First-principles data

antimonselite (Sb2Se3) was studied in r2SCAN, where its cell length a equals 12.438 Å and its c lattice constant equals 11.764 Å. Experimentally, Sb2Se3 (Pnma) has a = 11.68 Å (300 K, on the paper's own axes).